First-principles data

* amorphous SiO2 with 4.1 OH per nm², band of the C-C stretch of CH bonded to two C and Ru (the higher in wavenumber of 2 such; 2 modes per cell) at the reacting site before the step O-H* + O-Ru(C5H5)* → (O)2Ru* + CpH (earlier: RuCp2 binds at O-H and loses Cp as CpH), 1.5 nm² cell: r2SCAN+rVV10 (remark: such values missed their lab check in r2SCAN+rVV10; one small patch, and a learned potential made the glass) harmonic wavenumber (intensity-weighted mean) 1371 cm-1, harmonic wavenumber with D in place of H 1341 cm-1
* amorphous In-Ga oxide (In:Ga = 2:1), O atom (neighbours Ga at 1.84 Å (which has 4 O), In at 2.08 Å (5 O), In at 2.19 Å (5 O); 2.13 Å from the defect) at an O vacancy (charge +2; the missing O was bonded to 2 In and 1 Ga; nearest metals Ga at 2.0 Å, In at 2.3 Å, In at 2.6 Å, Ga at 2.9 Å and Ga at 3.7 Å): r²SCAN (remark: not checked against measurements; a learned potential made the glass; without the cell's charged background, about 0.2 eV higher per unit of positive charge; with the core hole its sign may differ) initial-state O 1s binding-energy shift (relative to its element's mean in the defect-free film) 0.33 eV, initial-state O 1s binding-energy shift (relative to the same atom without the defect) 0.83 eV
* bare Si(100)-p(2×2) surface with asymmetric dimers, one impact of a neutral 50 eV Ar atom, incident at 55° from the normal, on a line that passes 1.52 Å from Si 0.7 Å below the top and 1.34 Å from Si 1.4 Å below the top, slab at 0 K: r²SCAN (remark: not checked against measurements; not converged with the k-mesh; one trajectory, not a mean) lasting energy change (of the relaxed slab and whatever left it, at rest, over the untouched slab and the free projectile) 6.57 eV
* dissociation of adsorbed SiH3Cl into adsorbed SiH2Cl and adsorbed H on Ni-terminated δ-Ni2Si(100), axes ordered b < a < c, at a PF3 precoverage of 2.9 nm⁻², simulation cell of 1.05 nm² in the surface plane: RPBE//rev-vdW-DF2 (remark: the layer rearranges into a higher form than its reference, and a lower one may exist) reverse activation barrier from the separately adsorbed products 0.14 eV